Calculated properties

formula  system  theory  remark  result
stack of pseudomorphic Si on Si0.75Ge0.25(001)  interface 2  HSE06 hybrid DFT  not checked against measurements  conduction band offset (CBM of Si less that of Si0.75Ge0.25) -0.19 eV
stack of pseudomorphic Ge on Si0.25Ge0.75(001)  interface 1  TASK  not checked against measurements  conduction band offset (CBM of Si0.25Ge0.75 less that of Ge) -0.13 eV